With HSE06, we obtain for a nickel atom occupying a silicon lattice site in sinoite (disilicon dinitride oxide) (charge 0, spin 2, about C1 symmetry, nucleus: Si with 1 O at 1.61 Å and 3 N at 1.71 to 1.75 Å, 3.09 Å from the atom with the most spin) a N↑ − N↓ in the atom's Voronoi cell of 0.005 electrons, a s-orbital spin population in the atom's PAW sphere of -0.003 electrons, an atomic p spin population ρp (PAW sphere) of -0.006 electrons and a d-orbital spin population in the atom's PAW sphere of 0.005 electrons. Calculations on a selenium–selenium defect pair (Se_Si–Se_Si) in elemental silicon (charge-state-specific ground-state geometry) with r²SCAN yield a V_rel (q = 0) of 9.0 Å3, a dE_f/dε for biaxial strain in the (001) plane, tension positive, q = 0 of -69 meV/%, a strain derivative of the defect formation energy for uniaxial stress along [110] (tensile strain positive), charge state 0, minimum over defect orientations of -47 meV/% and a dE_f/dε for uniaxial stress ∥ [110] (ε > 0 in tension, q = 0, max. over orientations) of -17 meV/%. Calculations on gaseous Mn(EtCp)(OH)⁻ (quintet, anion of: (ethylcyclopentadienyl)(hydroxo)manganese) with ωB97X-D3(BJ) yield a Hirshfeld charge q(Mn) of -0.03 e, a net Hirshfeld charge on the ethylcyclopentadienyl (EtCp) ligand of -0.57 e, a Hirshfeld charge on the hydroxyl group of -0.40 e, a Mn Hirshfeld spin population of 3.91, a Hirshfeld α−β spin population on the EtCp ligand of 0.05 and an integrated spin density on the OH ligand (Hirshfeld partitioning) of 0.04. With PW6B95-D3(BJ)//ωB97X-D3(BJ), we obtain for the gas-phase ligand exchange TiH3Cl + BH3 → TiH4 + BH2Cl (remark: not checked against measurements) a ΔH_rxn at 298 K of 114.5 kJ mol⁻¹. Calculations on a perovskite SrZrO3 supercell of 8 formula units with 1 Zr replaced by Mg and another 2 by Nb (space group P-1, lowest-energy configuration sampled, fully relaxed at zero pressure) with r²SCAN+rVV10 (remark: not checked against measurements) yield a mean bond distance around Sr of 2.694 angstrom, a smallest nearest-neighbor distance around Sr of 2.475 angstrom, an ECN of Sr of 8.5, a maximum displacement d_max of Sr from its ideal site of 0.25 angstrom, a mean bond distance around Mg of 2.094 angstrom and a smallest nearest-neighbor distance around Mg of 2.035 angstrom. Calculations on an O atom (bonded to 2 In and 1 Ga at 1.88 to 2.24 Å) in non-crystalline In–Ga–Zn oxide with [In]:[Ga]:[Zn] = 1:1:4 (pristine, quenched model 5) with r²SCAN with semicore states (remark: such values missed their lab check; a learned potential made the glass; the sign means little, as η is near 1) yield an electric quadrupole coupling constant C_Q of the O-17 nucleus of -3.87 MHz. Calculations on a Hf atom (bonded to 6 O at 2.03 to 2.29 Å; 2.2 Å from the defect's centre; 3.2 Å into the monoclinic HfO2(010) from the electrode's outer plane) at an O vacancy (4.3 Å into the monoclinic HfO2(010) from the electrode's outer plane) in a stack of metal-insulator-metal stack (monoclinic HfO2(010), Mo(110) electrodes, O excess of 5.6 atoms/nm²) with r²SCAN (remark: one small model of the interface; a lower structure may be missing) yield a ground-state Bader charge of Hf of 2.15 e and an electron gain Δn at the core-hole site (bands within ~1 eV of EF) of 0.16. With HSE06, we obtain for oxygen vacancy with 2 incorporated fluorine atoms near the interface of amorphous HfO2 on amorphous SiO2 (0.8 Å into the a-SiO2 from interface 1) (remark: one site in one model; not checked against measurements) a binding energy of 2 F relative to free atoms (positive = bound), in charge state 0 before and after of 8.83 eV, a total binding energy with respect to 2 isolated F atoms (positive = stable), Fermi level at the middle of the a-HfO2 band gap of 8.83 eV and a total detachment energy of 2 F to free atoms, Fermi level at the conduction band edge of amorphous HfO2 of 8.83 eV. With r²SCAN+rVV10, we obtain for the band of the C-C stretch of CH3 bonded to C (mixed with the N-C stretch of CH2 bonded to C and N; Si-N stretch of NH bonded to Hf and Si; the lower in wavenumber of 2 such; 2 modes per cell) at the reacting site after the step N-H* + Hf(NEtMe)4 → N-Hf(NEtMe)3* + HNEtMe on β-Si3N4(0001) with 6.0 NH2 and 6.0 NH per nm² (1.5 nm² cell) (remark: the product may have lower forms) an average length of the bonds undergoing the stretching vibration of 1.528 angstrom, a Cartesian force constant of the bonded pair projected onto the bond axis of 17.1 eV/Å² and a proportion of the band due to the named motion of 22 %. With r²SCAN on r²SCAN+rVV10 geometries, we obtain for a Cl atom (in Cl2HSi; bonded to Si) of reacted SiHCl3 (split into Cl2HSi (on Ga and N) and Cl (on Ga)) on clean GaN(10-10) (areal coverage of 1.01 per square nanometer) (remark: other products may be lower) a ground-state Bader charge of Cl of -0.74 e, a QTAIM charge of Cl in the presence of the core hole, including the hole's charge of 0.02 e and a Bader electron gain ΔN of the adsorbate in response to core ionization (overestimates the transferred charge) of 0.19. With rev-vdW-DF2, we obtain for H_Si in tetragonal MoSi2(110) (Mo/Si termination, site depth 4.5 Å) (H at the side of the vacancy, vacancy formation included) a vertical position of H above the clean surface's outermost atoms of -4.60 angstrom, a distance of H from the ideal lattice position of 0.90 angstrom, a distance between H and the closest Mo atom of 1.77 angstrom, a distance between H and the closest Si atom of 2.21 angstrom, a Bader charge of the hydrogen atom of -0.27 e and a maximum relaxation distance of any host atom of 0.16 angstrom. Calculations on polar orthorhombic (Pca21) HfO2 with Y on 3.12% of the cation sites and V on 3.12% of the cation sites (fully relaxed, single Hf30YVO64 SQS) with r²SCAN+rVV10 yield an effective coordination number (ECN) of O of 3.3 and a mean bond length around O of 2.115 angstrom. Calculations on an iridium atom occupying an aluminum lattice site in ruthenium monoaluminide in Pm-3m (rich limits from the elemental reference phases or the onset of spontaneous vacancy formation, neglecting secondary compound phases) with optB86b-vdW on r²SCAN geometries (remark: not checked against measurements) yield an Ir impurity formation energy in the Ru-rich limit, referenced to bulk Ir of 0.87 eV and an Ir impurity formation energy in the Al-rich limit, referenced to bulk Ir of 2.13 eV. With r²SCAN ΔSCF on r²SCAN+rVV10 geometries, we obtain for a Si atom (in C3H9Si; bonded to 3 C, and to O of the surface) of reacted SiMe3(NHSiMe3) (split into C3H10NSi (on Hf) and C3H9Si (on O)) on bare m-HfO2(001) surface (areal coverage of 0.95 per square nanometer) (remark: not checked against measurements; the surface is metastable, as it has a lower form; other products may be lower) a shift in Si 2p3/2 binding energy relative to Si bonded to N and 3 C in SiMe3(NHSiMe3) gas of 0.51 eV, an initial-state part of the Si 2p3/2 shift (relative to Si bonded to N and 3 C in gaseous SiMe3(NHSiMe3)) of 1.48 eV and a final-state (screening) part of the Si 2p3/2 shift (relative to Si bonded to N and 3 C in gaseous SiMe3(NHSiMe3)) of -0.97 eV. Calculations on the band of the Si-O stretch of OH bonded to Hf and Si (mixed with the motion of the slab's own bonds; one mode per cell) at the reacting site after the step B-O-H* + Hf(NMe2)4 → B-O-Hf(NMe2)3* + HNMe2 (earlier: BCl3 binds at O-H and loses Cl as HCl, then H2O replaces the grafted group's Cl with OH, releasing HCl (twice)) on α-cristobalite SiO2(101) surface with 4.9 single silanol groups per nm² (1.6 nm² supercell) with rev-vdW-DF2 (remark: the product may have lower forms) yield an average length of the bonds undergoing the stretching vibration of 1.665 angstrom. Calculations on a silicon–lanthanum defect pair (Si_Hf–La_Zr) in hafnium zirconate in Pc (polar orthorhombic phase, Hf and Zr in alternate (001) planes, charge 0, spin 1/2, about C1 symmetry, nucleus: La with 8 O at 2.31 to 2.72 Å, part of the defect, 4.41 Å from the atom with the most spin) with r²SCAN on HSE06 geometries (remark: a lower, rearranged state exists; the isotropic part lacks core polarization) yield an A_iso(¹³⁹La) of -0.44 MHz and a lanthanum-139 axial hyperfine parameter b (with A∥ = a + 2b) of 0.38 MHz. With PBE0-D3(BJ) on r²SCAN+rVV10 geometries, we obtain for the reaction Ga-O + H2 → Ga-H + H-O of one molecule with one Ga-O bond in Ga2O3 glass (one representative bond, d(Ga–O) = 1.92 Å, forming ∠Ga–O–Ga = 113° and 115°, attacked Ga bound to 5 O, leaving O to 3 Ga) (remark: a learned potential made the glass; reducing the cations instead may be far more favourable) a theoretical Γ–Γ gap of the periodic cell in the product configuration of 4.52 eV. Calculations on the reaction Al(C2H5)Br* → Al(C2H5)* + Br* on Al-terminated D023-ZrAl3(110) with r²SCAN+rVV10//rev-vdW-DF2 (remark: the same calculation in rev-vdW-DF2 missed its lab check) yield an activation barrier relative to the adsorbed reactant of 0.09 eV. With r²SCAN, we obtain for an O atom (bonded to 1 In and 3 Zn; 2.82 Å from the defect) at an O vacancy holding one H (charge +1; as H on metal; the missing O was bonded to 1 Ga and 3 Zn; nearest metals Zn at 1.6 Å, Ga at 2.3 Å, Zn at 2.5 Å, Ga at 3.0 Å and Zn at 3.2 Å) in non-crystalline In–Ga–Zn oxide with [In]:[Ga]:[Zn] = 1:3:6 (remark: such values missed their lab check; a learned potential made the glass) an electric quadrupole coupling constant C_Q of the O-17 nucleus of -2.47 MHz and a η (EFG) of 0.55. Calculations on Pca2₁ Hf0.25Zr0.75O2 with 6.25% La on cation sites, compensated by vacancies on 1.56% of O sites (stress-free, one Zr23Hf7La2O63 SQS, most favourable unconstrained ferroelectric reversal path identified in a cell of 32 f.u.) with LDA (remark: not checked against measurements) yield an energy barrier for polarization reversal of 28.7 meV per formula unit. With ωB97M-V//ωB97X-D3(BJ), we obtain for the gas-phase reaction Nb(CH3O)5 + N2H4 → Nb(NH2NH)(CH3O)4 + CH3OH (remark: this method missed its lab check on activation energies; the saddle lies below the separated products) a ΔH‡(298 K) relative to separated reactants on the singlet surface of 10.1 kJ mol⁻¹. Calculations on the F-O complex (off-center substitutional F at the Ru site, interstitial O) in elemental ruthenium in P63/mmc (supercell with 96 lattice sites) with PBEsol on rescaled r²SCAN geometries (remark: not checked against measurements; may include binding to the vacancy beside F; the interaction reaches far, so further shells and periodic images may matter; only an order of magnitude, with no vibrational entropy) yield a log₁₀ K_pair at 100 °C (dilute-limit equilibrium ratio of pair concentration to the product of isolated-solute concentrations, all per host atom) of 30.2 and a log₁₀ K_pair at 400 °C (dilute-limit equilibrium ratio of pair concentration to the product of isolated-solute concentrations, all per host atom) of 16.6. With DD-PBE0 on HSE06 geometries, we obtain for a gallium–gallium defect pair (Ga_As–Ga_As) in gallium monoarsenide (charge state 0, S = 1, approximately Cs symmetry) (remark: the ground state is unsure) a total spin-up minus spin-down population of the As atoms of 0.81 electrons and a total spin-up minus spin-down population of the Ga atoms of 1.19 electrons. With HSE06 + one-dimensional multiphonon theory, we obtain for a germanium atom occupying a lanthanum lattice site in A-type lanthanum sesquioxide (M_tot = 1 μ_B at q = 0, M_tot = 0 μ_B at q = -1, metastable state at q = 0) (remark: one charge is never the lowest (negative U); depends on where the coupling is taken; such values missed their lab check badly, and real capture can be far faster) an electron capture cross section by direct multiphonon emission at 300 K for the defect in charge state 0 of 3.5e-21 cm², an electron capture cross section by direct multiphonon emission at 150 K for the defect in charge state 0 of 2.2e-22 cm², an electron capture cross section by direct multiphonon emission at 450 K for the defect in charge state 0 of 3.7e-20 cm², a Cn (300 K, direct multiphonon capture, defect charge q = 0 before capture) of 4e-14 cm³/s and an Ea of the electron capture cross section around 300 K, defect initially in charge state 0 of 0.14 eV. Calculations on yttrium at a substitutional site in germanium (at the measured lattice, charge 0, spin 1/2, about C3v symmetry, nucleus: Ge with 3 Ge at 2.51 to 2.52 Å and 1 Y at 3.58 Å, with the most spin) with HSE06 (remark: this charge is never the stable one; probably depends on the cell's size; sensitive to the k-mesh; the isotropic part lacks core polarization) yield a ⁷³Ge Fermi contact hyperfine interaction of -223 MHz and a ⁷³Ge anisotropic hf coupling A_aniso (A∥ = A_iso + 2A_aniso) of -7.27 MHz. With HSE06, we obtain for an interstitial tantalum atom in normal spinel magnesium aluminium oxide (remark: a lower state may be missing; this method missed its lab check on levels) a PL FWHM (300 K, hole capture, initial charge +3) of 0.84 eV. With CCSD(T)//ωB97X-D3(BJ), we obtain for the gas-phase oxidative addition IrCl3 + CH3OH → IrH(CH3O)Cl3 (remark: the same calculation in ωB97M-V missed its lab check on transition metals' reaction enthalpies; strong spin-orbit coupling is left out) a ΔH_rxn at 298 K of -25.2 kJ mol⁻¹. Calculations on Re on Ga's site in InGaZnO4 in P2/m (Ga and Zn ordered in rows, charge +1, spin 3/2, about C1 symmetry, nucleus: Zn with 4 O at 1.95 to 1.98 Å, 3.52 Å from the atom with the most spin) with HSE06 yield a quadrupole coupling constant of ⁶⁷Zn of -8.01 MHz, a quadrupole asymmetry parameter of 0.82, a N↑ − N↓ in the atom's Voronoi cell of 0.013 electrons, a s-orbital spin population in the atom's PAW sphere of 0.006 electrons, an atomic p spin population ρp (PAW sphere) of 0.006 electrons and a d-orbital spin population in the atom's PAW sphere of 0.003 electrons. Calculations on SiH2Cl2 adsorbed on the Ru/Si-terminated (110) facet of RuSi with CsCl-type structure at an Si precoverage of 14.4 per nm² (0.97 nm² surface supercell) with rev-vdW-DF2 (remark: this method missed its lab check on clean surfaces) yield an Ead (negative = bound) of -0.38 eV. With r²SCAN, we obtain for the (100) surface plane of PtCu3 in Pm-3m (L1_2 ordered, 18.4 Å slab (1×1, relaxed), cut at an interlayer gap of 1.84 Å, Cu-Pt and Cu terminations, first-layer Cu atom of the Cu-terminated face) an atomic displacement along the outward surface normal from the bulk-truncated position of -0.05 angstrom, an in-plane shift Δr∥ from the bulk lattice site of 0.00 angstrom, a Bader charge of 0.11 e and a shortest Cu-Pt interatomic distance of 2.554 angstrom. With r²SCAN with semicore states, we obtain for an O atom (bonded to 2 Ga and 1 Zn at 1.79 to 2.01 Å) in a-GaZnO (Ga:Zn = 5:1) (pristine, quenched model 3) (remark: such values missed their lab check; a learned potential made the glass; the sign means little, as η is near 1) an electric quadrupole coupling constant C_Q of the O-17 nucleus of 4.04 MHz. With RPBE ΔSCF on r²SCAN+rVV10 geometries, we obtain for a C atom (in C5H7O2; bonded to O and 2 C; one of 2 alike) of reacted acetylacetone (enol) (split into C5H7O2 (on Mo) and H (on Mo)) on p(2×1)-O/Mo(110) (0.5 ML, threefold hollow) (areal coverage of 0.89 per square nanometer) (remark: not checked against measurements; other products may be lower) a core-level C 1s binding-energy shift (relative to C bonded to O and 2 C in gaseous Hacac, C-O 1.25 Å, C-C 1.43 to 1.50 Å, after adding the adsorbate-free surface's work function) of -2.46 eV.